Computed values

At the optB88-vdW on rev-vdW-DF2 geometries level, an ordered monolayer of the thiol C7H8S (R-SH → RS* + H*, R = benzyl, H* on a surface anion) on bare m-ZrO2(-111) surface (surface density 2.25 molecules per nm², 1 in each cell) (remark: this kind of calculation missed its lab check; such changes were mostly too negative) shows a work function change upon coating (vacuum level shift, no band bending) of -0.47 eV.